First-principles data

crystal	symmetry	system	method	remark	result
Hf	P63/mmc	slip by 1/3[-12-10] on (10-10), under 2% tensile biaxial strain in the plane	RPBE on r2SCAN geometries	not checked against measurements	γus (normal relaxation only) 466 mJ/m²
clean (100) surface of TiN	-	bis(ethylbenzene)molybdenum adsorbed on a full inhibitor layer of bis(dimethylamino)dimethylsilane (bound by SiMe2(NMe2)2 → SiC4H12N* + C2H6N*; 1.1 per nm²), less one molecule per cell,, 1.78 nm² cell	transition-state theory on optB88-vdW//r2SCAN+rVV10	not checked against measurements; a structure isn't fully relaxed; with estimated vibrations	Arrhenius Ea for molecular desorption at 250 °C 1.03 eV; common logarithm of k_des in s⁻¹ for the molecularly adsorbed species leaving intact at 150 °C 6.5; common logarithm of k_des in s⁻¹ for the molecularly adsorbed species leaving intact at 250 °C 8.8; common logarithm of k_des in s⁻¹ for the molecularly adsorbed species leaving intact at 350 °C 10.4
polar orthorhombic (Pca21) Hf₀.₅Zr₀.₅O₂	-	(101) film at -2% biaxial strain, one quasi-random Hf16Zr16O64 cell	GGA-PBEsol	not checked against measurements	one third of the trace of the static dielectric tensor at fixed strain 23.0; clamped out-of-plane dielectric constant of the film (static) 23.7; orientationally averaged ε∞ 5.34; low-frequency dielectric constant along [100], the long axis, at constant strain 20.7; κ along b (static, fixed strain) 24.1; εcc(0) at fixed strain, c being the polar axis 24.3
amorphous In-Ga-Zn oxide (In:Ga:Zn = 3:1:2)	-	In atom (with a share of the trapped electrons; neighbours O at 2.11, 2.17 and 2.30 Å; nearest metal In at 2.82 Å; 3.38 Å from the defect) at interstitial H (charge -1; as a hydroxyl; nearest metals Zn at 2.2 Å, In at 2.5 Å, In at 2.7 Å, Ga at 3.3 Å and Ga at 3.3 Å)	HSE06 ΔSCF on r2SCAN geometries	not checked against measurements; a learned potential made the glass; the structure isn't a minimum in HSE06; it may ionize in a larger cell; metals trap two of the electrons, and in HSE06 such forms are almost never as stable as charge +1; includes a lasting rearrangement of the glass; without the cell's charged background, about 0.2 eV higher per unit of positive charge	EB(In 3d) − ⟨EB(In 3d, defect-free film)⟩ -0.03 eV
the reaction WO2Cl2* + Al* → WO2Cl* + AlCl* on W(110)	-	-	harmonic transition-state theory on r2SCAN+rVV10//rev-vdW-DF2	the same calculation in rev-vdW-DF2 missed its lab check on barriers; a pose with a barely broken bond is lower; the barrier may be too low, as DFT didn't follow the whole path	200 °C forward rate constant per site at unit coverages, log10(k/s⁻¹) 9.2; 300 °C forward rate constant per site at unit coverages, log10(k/s⁻¹) 9.9; 400 °C forward rate constant per site at unit coverages, log10(k/s⁻¹) 10.3
initially bare GaAs(110), after adsorbing 17.7 Cl per nm²	-	1.35 nm² cell	r2SCAN+rVV10	a rebuilt layer, which a real surface needn't reach; from a provisional projection	average ICOHP of the intact Ga–As back bonds before surface modification (lifted surface Ga bonded to 3 added Cl) -5.55 eV; post-modification average ICOHP of the intact back-bonds to As from a raised surface Ga coordinated to 3 added Cl -5.10 eV
Mg-Ta co-doped wurtzite GaN with 33.3% Mg and 16.7% Ta on the cation sites	-	stress-free, one quasi-random Ga24Mg16Ta8N48 cell, uniform polarization reversal through the layered hexagonal structure	GGA-PBEsol	the same calculation in r2SCAN+rVV10 missed its lab check; real films switch at far lower fields	Ec,int from the path's maximum slope, forward direction 10.6 MV/cm; intrinsic coercive field from the maximum slope of the switching path, backward 13.3 MV/cm
gaseous Ta(CF3)Cl4	-	name: tetrachloro(trifluoromethyl)tantalum	ωB97X-D3(BJ)	-	internuclear separation R(Ta–C) 2.246 angstrom; minimum Ta–Cl distance between central atom and ligand 2.253 angstrom; longest Ta(center)–Cl(ligand) distance 2.288 angstrom; smallest angle between Ta–C and Ta–Cl bonds at the same Ta atom 82 degrees; widest C–Ta–Cl angle 124 degrees; min ∠Cl-Ta-Cl 94 degrees
wurtzite gallium mononitride	-	W substituting for Ga, in its lowest form at each charge	HSE	not checked against measurements	(+2/+1) charge transition level above the VBM at -1.5% hydrostatic volume change 1.883 eV; (+2/+1) charge transition level above the VBM at +1.5% hydrostatic volume change 1.911 eV; Fermi level above EV at which the stable charge state changes between +2 and +1, with -2% biaxial strain in the (001) plane 1.815 eV; Fermi level above EV at which the stable charge state changes between +2 and +1, with +2% biaxial strain in the (001) plane 1.839 eV; (+2/+1) charge transition level above the VBM at -1% strain under uniaxial stress along [100], most favorable defect orientation 1.858 eV; (+2/+1) charge transition level above the VBM at +1% strain under uniaxial stress along [100], most favorable defect orientation 1.887 eV
amorphous In-Ga oxide (In:Ga = 1:2)	-	Ga atom (bonded to 4 O; 3.76 Å from the defect) at an O vacancy (charge +2; the missing O was bonded to 1 In and 2 Ga; nearest metals In at 1.9 Å, Ga at 2.0 Å, Ga at 2.1 Å, In at 3.3 Å and In at 3.4 Å)	r²SCAN	such values missed their lab check; a learned potential made the glass; includes a lasting rearrangement of the glass	⁷¹Ga quadrupolar coupling constant C_Q -19.9 MHz; quadrupolar asymmetry parameter ηQ 0.57
gaseous MoH4⁺	-	quartet, rearranged, cation of: molybdenum tetrahydride	ωB97X-D3(BJ)	-	minimum internuclear distance r_min(Mo–H) 1.654 angstrom
gas-phase dissociative ionization e⁻ + SeMe(NCO) → Se(NCO)⁺ + CH3 + 2 e⁻	-	-	r2SCAN-D4//ωB97X-D3(BJ)	not checked against measurements	thermochemical threshold at 0 K 11.35 eV
Mo(110) with an adatom	-	reaction Mo* + CO(g) → Mo(CO)(g) at the added Mo atom (originally bonded to 4 Mo), 1.75 nm² cell	rev-vdW-DF2//r2SCAN+rVV10	not checked against measurements	energy change of the overall reaction per etched atom 4.74 eV
H-terminated Ge(001)-(2×1)	-	reaction H* + H* → H2(g) (recombinative desorption; both atoms leave one Ge atom) with both atoms from the first of two neighbouring top atoms that aren't dimerised (GeH-H and SnH-H), 2.56 nm² cell	r2SCAN+rVV10	-	TS distance between the two H atoms that become bonded 1.23 angstrom; TS bond length of the shorter of the two Ge–H bonds that are cleaved 1.60 angstrom; TS bond length of the longer of the two Ge–H bonds that are cleaved 1.71 angstrom; lower limit of the transition-state imaginary frequency 1142 1/cm
two-atom system of uncharged Kr and W in free space	-	lowest electronic state found, spin-unrestricted	scalar-relativistic CCSD(T)	unlike r2SCAN's	N↑ − N↓ at 2.2 Å separation 4; N↑ − N↓ at 2.4 Å separation 4
tungstia (WO₃)	P2₁/c	B substituting for W	HSE	the host's gap is unsure	(3+/2+) thermodynamic transition level above the valence band edge 0.67 eV; (3+/2+) thermodynamic transition level below the conduction band edge 2.43 eV; (0/3−) thermodynamic transition level above the valence band edge 1.87 eV; (0/3−) thermodynamic transition level below the conduction band edge 1.23 eV
tetragonal rutile tin(IV) oxide	-	Ca substituting for Sn, charge -2, no free-carrier scattering, 1e20 defects/cm³, averaged over directions	r2SCAN + T-matrix and Boltzmann transport	this method missed its lab check on dopants that give free carriers; the defect's scattering is probably a little low	phonon thermal conductivity at 200 K 57.4 W m⁻¹ K⁻¹; phonon thermal conductivity at 400 K 28.0 W m⁻¹ K⁻¹; phonon thermal conductivity at 600 K 18.6 W m⁻¹ K⁻¹
reaction GeClBr(g) → GeBr(g) + Cl(g)	-	-	ωB97M-V//ωB97X-D3(BJ)	not checked against measurements	ΔE_diss(0 K) 4.02 eV
Si–Si bond cleavage by aqueous OH⁻ at the (111)-like SiH-Si corner site of the H-terminated Si10 cage cluster	-	3 further explicit waters, etchant at 1 mol/L, direct path with no adduct	ωB97M-V/SMD//B3LYP-D4	this method missed its lab check	Gibbs free energy of the reactant complex relative to the separated reactants at 25 °C 28.7 kJ/mol; Gibbs free energy of TS1 (Si–O formation, Si–Si cleavage and H transfer) relative to the separated reactants at 25 °C 67.3 kJ/mol; Gibbs free energy change from the separated reactants to the bond-cleaved intermediate bearing a new group on the central atom at 25 °C 24.5 kJ/mol; free energy of the hydrogen-transfer transition state TS2 with respect to the isolated reactants at 25 °C 53.7 kJ/mol; ΔG of the product complex vs. separated reactants (25 °C) -50.0 kJ/mol
reaction POBr₃(g) → POBr₂(g) + Br(g)	-	-	PBE0-D3(BJ)//ωB97X-D3(BJ)	not checked against measurements	ΔE_diss(0 K) 2.80 eV
an isolated pair of neutral Kr and Hg atoms	-	lowest electronic state found, spin-unrestricted	scalar-relativistic CCSD(T)	unlike r2SCAN's	N↑ − N↓ at 0.6 Å separation 0.00; N↑ − N↓ at 0.7 Å separation 0.00
α-cristobalite SiO2(101) with 4.9 Cl per nm²	-	reaction BuSH → SBu* + H* (by S-H scission, opening one of the surface's Si-O bonds; BuSH = butanethiol), 1.63 nm² cell	r2SCAN+rVV10	not checked against measurements	E(adsorbed products) − E(separated reactants) 0.96 eV
ReF₄ + F⁺ dissociation channel of isolated ReF₅⁺	-	-	ωB97M-V//ωB97X-D3(BJ)	not checked against measurements	D(0 K) 11.05 eV
amorphous Si-O-C network in which 9% of the atoms are C and none are H (model stoichiometry Si₄₂C₁₀O₆₄)	-	one H2 molecule, at one cell's lowest site, centred 2.94 Å from the nearest atom of the undisturbed glass, closest contact H to O 2.59 Å, at rest	r2SCAN+rVV10	the glass is a bond-switching model	molecular Bader charge 0.00 e; length of the intramolecular bond (r_intra) 0.747 angstrom; largest single-atom displacement of the glass network 0.01 angstrom; glass strain energy 0.00 eV